Simulation summary

Task: estimate the r²SCAN result for Sb incorporated on the Nb sublattice (SbNb) in Rb2NbCl6 in Fm-3m, no. 225 (1 in every 4 substituted).
Answer: substitution energy 1.99 eV

Q: What does PBEsol give for Ta incorporated on the Ti sublattice (TaTi) in TiMoCu in P4/nmm, no. 129 (1 in every 8 substituted)?
A: The substitution energy is 0.49 eV.

Task: estimate the PET-OMAD-S (machine-learned potential) result for Lu incorporated on the Cd sublattice (LuCd) in wurtzite CdSe in P63mc, no. 186 (1 in every 18 substituted).
Answer: substitution energy -1.63 eV

Task: estimate the MACE-MPA-0 (machine-learned potential) result for In incorporated on the Al sublattice (InAl) in Ti3ZnAl in C2/c, no. 15 (1 in every 6 substituted).
Answer: substitution energy 0.54 eV

Task: estimate the LDA result for Sb incorporated on the Pb sublattice (SbPb) (next to 1 S and 5 Te) in Pb6STe5 in P-1, no. 2 (1 in every 12 substituted) (remark: doubtful: it includes the strain energy of another functional's geometry).
Answer: substitution energy 1.29 eV

Q: What does HSE06 give for Mn incorporated on the Cu sublattice (MnCu) in Hf3Cu2Al7 in C2/m, no. 12 (1 in every 6 substituted)?
A: The substitution energy is 1.69 eV.

Task: estimate the N12 result for Te incorporated on the S sublattice (TeS) (site 1 of 4) in ordered In0.75Ga0.25S in P2/m, no. 10 (1 in every 16 substituted) (remark: doubtful: it includes the strain energy of another functional's geometry).
Answer: substitution energy 0.74 eV

Task: estimate the SevenNet-l3i5 (machine-learned potential) result for P incorporated on the N sublattice (PN) (next to 1 Ti and 5 Zr) in ordered Zr0.75Ti0.25N in I4/mmm, no. 139 (1 in every 16 substituted).
Answer: substitution energy 2.36 eV

Q: What does LDA give for Cd incorporated on the Sn sublattice (CdSn) in Ga5AlSn in P4/mmm, no. 123 (1 in every 4 substituted) (remark: doubtful: it includes the strain energy of another functional's geometry)?
A: The substitution energy is 0.00 eV.

Q: What does rVV10 give for Sb substituting for Ta (site 1 of 2) in Ta2WMoS8 in P3m1 (1 in 6)?
A: The substitution energy is 4.71 eV.

Task: estimate the r²SCAN result for Ge substituting for Mo (site 2 of 2) in β′-MoO3 in P21/c (1 in 8).
Answer: substitution energy 6.02 eV

Task: estimate the r²SCAN result for B incorporated on the C sublattice (BC) (next to 3 Si and 1 Ti) in NbTi2Si2C5 in P3m1, no. 156 (1 in every 15 substituted).
Answer: substitution energy 0.68 eV